When BaZr2Al2O (space group P4/mmm, #123) is calculated with r²SCAN, the net moment is 0.00 μB per atom. When Ga4Sn3Ta3S20 (space group P1, #1) is calculated with r²SCAN, the net moment is 0.00 μB per atom. We ran r²SCAN+rVV10 on Ba8MnFe3S16 (space group Pm) (remark: the magnetic order is undecided) and found that its net moment is 0.22 μB per atom. We ran r²SCAN on NiV3O6 (space group Ia-3) and found that its net moment is 0.30 μB per atom. We ran r²SCAN on Tl3TaO4 (space group Imm2) and found that its net moment is 0.00 μB per atom. When K3Ag3Bi2 (space group R-3m, #166) is calculated with r²SCAN, the net moment is 0.00 μB per atom. When Bi2Mn(TeO6)(SeO4)2 (space group P-31c) is calculated with r²SCAN+rVV10, the net moment is 0.00 μB per atom. When PdAl2F8 (space group C2/m) is calculated with r²SCAN, the net moment is 0.00 μB per atom. We ran vdW-DF-cx on K2Sr8Te9 (space group R-3m, #166) and found that its net moment is 0.00 μB per atom. We ran r²SCAN on Mn3Pd6Bi (space group P21/m) and found that its net moment is 0.00 μB per atom. We ran r²SCAN on LiMgZr2Pd2 (space group P4mm) and found that its net moment is 0.00 μB per atom. When Hf4NbC4N (space group C2/m, #12) is calculated with r²SCAN, the net moment is 0.00 μB per atom. We ran PBEsol on Ca3TeO6 (calcium orthotellurate) (space group R-3, #148) and found that its net moment is 0.00 μB per atom. When Y4N2Te3 (space group Pnnm, #58) is calculated with r²SCANh, the net moment is 0.00 μB per atom. We ran HSE06 on CdIn2GeN4 (space group I-42m, #121) and found that its net moment is 0.00 μB per atom. When LaZr2RuSb (space group P4/nmm, #129) is calculated with r²SCAN (remark: the magnetic order is undecided), the net moment is 0.00 μB per atom.